Calculated properties

| formula | case | theory | remark | result |
|---|---|---|---|---|
| bare Si(100) in the p(2×2) buckled-dimer reconstruction | Cl atom (bonded to Mo, and to Si of the surface; one of 4 alike) of intact adsorbed MoCl5, coverage 0.85 per nm² | r2SCAN ΔSCF on r2SCAN+rVV10 geometries | its lab check passed, but had no case like this; may be in another magnetic state; at best metastable, as a reacted form is lower; less sure, as electrons probably drifted into a level that the hole pulls down | EB(Cl 2p3/2) (adsorbate-free surface E_vac = 0, calibrated to one experimental line) 205.07 eV |
| F-covered AlN(0001) (3 F per 4 topmost Al) | Cl atom (bonded to B, and to Al of the surface; one of 2 alike) of intact adsorbed BCl3, coverage 1.00 per nm² | PBEsol ΔSCF on r2SCAN+rVV10 geometries | its lab check passed, but had no case like this; the slab has an unscreened polarization field; the slab's own field lowers the top's lines by roughly 0.55 eV against the substrate's; a bond of the surface opens | EB(Cl 2p3/2) (adsorbate-free surface E_vac = 0, calibrated to one experimental line) 206.55 eV |
| wurtzite ZnO(10-10) bearing 11.9 F per nm² after fluorination | Cl atom (bonded to Hf; Cl-Hf 2.33 Å) of intact adsorbed HfCl4, coverage 0.75 per nm² | PBEsol ΔSCF on r2SCAN+rVV10 geometries | its lab check passed, but had no case like this; the surface is metastable, as it has a lower form; at best metastable, as a reacted form is lower; a bond of the surface opens | EB(Cl 2p3/2) (adsorbate-free surface E_vac = 0, calibrated to one experimental line) 204.89 eV |
| F/a-HfO2 at 6.7 F atoms nm⁻² | Cl atom (bonded to Zr) of intact adsorbed ZrCl4, coverage 0.84 per nm² | r2SCAN ΔSCF on r2SCAN+rVV10 geometries | its lab check passed, but had no case like this; one small patch, and a learned potential made the glass; the surface is metastable, as it has a lower form; a bond of the surface opens | EB(Cl 2p3/2) (adsorbate-free surface E_vac = 0, calibrated to one experimental line) 204.73 eV |
| clean Ir(111) surface | Cl atom (in Cl4Mo; bonded to Mo) of the adsorbed product of the step MoCl5 → MoCl4* + Cl*, coverage 0.98 per nm² | PBEsol ΔSCF on r2SCAN+rVV10 geometries | its lab check passed, but had no case like this; the product may have lower forms | Cl 2p3/2 core-level binding energy relative to EF (calibrated against one experimental peak) 197.90 eV |
| (101) surface of α-cristobalite SiO2 with a single-silanol density of 4.9 nm⁻² | Cl atom (bonded to Mo; accepting an H bond from O; one of 4 alike) of intact adsorbed MoCl5, coverage 0.61 per nm² | HSE06 ΔSCF on r2SCAN+rVV10 geometries | its lab check passed, but had no case like this | EB(Cl 2p3/2) (adsorbate-free surface E_vac = 0, calibrated to one experimental line) 204.55 eV |
| clean (0001) surface of β-Si3N4 | Cl atom (bonded to N of the surface) of reacted ClF3 (split into Cl (on N) and 3 × F (on Si)), coverage 0.67 per nm² | HSE06 ΔSCF on r2SCAN+rVV10 geometries | its lab check passed, but had no case like this; the surface is metastable, as it has a lower form; other products may be lower; less sure, as electrons probably drifted into a level that the hole pulls down | EB(Cl 2p3/2) (adsorbate-free surface E_vac = 0, calibrated to one experimental line) 206.37 eV |
| hydroxylated cubic bixbyite In2O3(111) (3.4 bridging OH/nm²) | Cl atom (in Cl3Hf; bonded to Hf; accepting an H bond from O; one of 2 alike) of reacted HfCl4 (split into Cl3Hf (on In and O) and Cl (on In)), coverage 0.56 per nm² | HSE06 ΔSCF on r2SCAN+rVV10 geometries | its lab check passed, but had no case like this; other products may be lower | EB(Cl 2p3/2) (adsorbate-free surface E_vac = 0, calibrated to one experimental line) 202.67 eV |
| surface-hydroxylated (0001) α-Al2O3 (areal density of bridging OH = 15.3 nm⁻²) | Cl atom (in Cl2OV; bonded to V; accepting an H bond from O; Cl-V 2.29 Å) of the adsorbed product of the step O-H* + VOCl3 → O-VOCl2* + HCl, coverage 0.73 per nm² | HSE06 ΔSCF on r2SCAN+rVV10 geometries | its lab check passed, but had no case like this; the product may have lower forms | EB(Cl 2p3/2) (adsorbate-free surface E_vac = 0, calibrated to one experimental line) 202.18 eV |
| pristine monoclinic ZrO2(-111) | Cl atom (bonded to Si) of intact adsorbed SiHCl3, coverage 0.75 per nm² | r2SCAN ΔSCF on r2SCAN+rVV10 geometries | its lab check passed, but had no case like this; at best metastable, as a reacted form is lower | EB(Cl 2p3/2) (adsorbate-free surface E_vac = 0, calibrated to one experimental line) 204.13 eV |
| Si0.5Ge0.5(100)-(2×1), with one Cl on each dimer atom | surface Cl atom (bonded to Al of the adsorbate; 2.4 Å above the adsorbate-free surface's top heavy atom) beside reacted AlMe2(OiPr) (split into C4H10AlClO (with Cl from the slab, with no bond to the surface) and CH3 (on Ge)), coverage 0.82 per nm² | r2SCAN ΔSCF on r2SCAN+rVV10 geometries | its lab check passed, but had no case like this; one random arrangement of the alloy; other products may be lower | EB(Cl 2p3/2) (adsorbate-free surface E_vac = 0, calibrated to one experimental line) 204.45 eV |
| clean Pt(111) surface | Cl atom (in Cl4W; bonded to W, and to Pt of the surface) of the adsorbed product of the step WCl5 → WCl4* + Cl*, coverage 0.94 per nm² | PBEsol ΔSCF on r2SCAN+rVV10 geometries | its lab check passed, but had no case like this; the program warned about the relaxation's electronic state; the product may have lower forms | Cl 2p3/2 core-level binding energy relative to EF (calibrated against one experimental peak) 197.93 eV |